Simulation summary

Within rVV10, Rb$_{4}$SSe (R$\bar{3}$m, no. 166) is found to have an elastic-constant Debye temperature T$_{D}$ of 145.0 K.

Cu2GeTe3 (Imm2) was studied in PET-OMat-S (machine-learned potential), where its lowest ω$_{opt}$(Γ) (< 0 if imaginary) equals 44.72 cm-1.

columbium (Nb) (Fddd, no. 70) was studied in rev-vdW-DF2, where its density of states N(E) averaged over approximately E$_{F}$ ± 0.2 eV equals 1.122 states/eV per atom and its average Fermi velocity equals 5.619 10⁵ m/s.

LaNiSn (P63/mmc) was studied in HSE06, where its density of states N(E) averaged over approximately E$_{F}$ ± 0.2 eV equals 0.854 states/eV per atom.

Pb$_{5}$SiC$_{2}$ (R3m, no. 160) was studied in SG4, where its density of states N(E) averaged over approximately E$_{F}$ ± 0.2 eV equals 0.291 states/eV per atom.

InGa2 (Fd-3m) was studied in HSE06, where its calculated VBM–CBM gap equals 0.00 eV.

Cd₃SSeTe (Imm2) was studied in PBEsol, where its conduction-band effective mass equals 0.06 mₑ.

Within MACE-MPA-0 (machine-learned potential), RhZr$_{2}$Mg (P4mm, no. 99) is found to have a lowest ω$_{opt}$(Γ) (< 0 if imaginary) of 108.9 cm-1.

V2STe3 (P-3m1) was studied in rVV10, where its formation energy from the elements equals -0.39 eV/atom.

Within DD-RSH-CAM, ilmenite-type LiNbO3 (R-3) (+1% biaxial strain in the (0001) plane, other dimensions held) is found to have a calculated VBM–CBM gap of 6.88 eV. When unstrained LiNbO3 (R3c) is measured, the optical gap is 3.85 eV (single crystal, congruent composition, absorption edge at 322 nm).

H2As2ZrO6 (P-3) was studied in LDA, where its conduction-band effective mass equals 1.13 mₑ.

hafnium germanate (HfGeO$_{4}$) (I4$_{1}$/amd, no. 141) was studied in r2SCAN+D3(BJ)-ATM, where its conduction-band effective mass equals 0.47 mₑ.

Within EAM (force field), NiCu$_{5}$Pt$_{2}$ (I4/mmm, no. 139) (ε$_{biax}$ = +2% in the (100) plane, all other strains zero) is found to have a lowest ω$_{opt}$(Γ) (< 0 if imaginary) of 52.88 cm-1.

IrNaCs$_{2}$Cl$_{6}$ (Fm$\bar{3}$m, no. 225) (+1.6% strain along the [110] axis, no transverse cell relaxation) was studied in r2SCAN+D3(BJ), where its strain energy per atom equals 0.968 meV per atom and its axial stress under uniaxial loading (tensile positive) equals 0.703 GPa.

VLaNaO$_{4}$ (P4/nmm, no. 129) (-0.75% [001] uniaxial strain) was studied in HSE12 (remark: not the ground state), where its calculated VBM–CBM gap equals 3.28 eV.

Within PBEsol, SrNa$_{2}$GeBr$_{6}$ (R3, no. 146) is found to have a volume of 31.0 Å3/atom.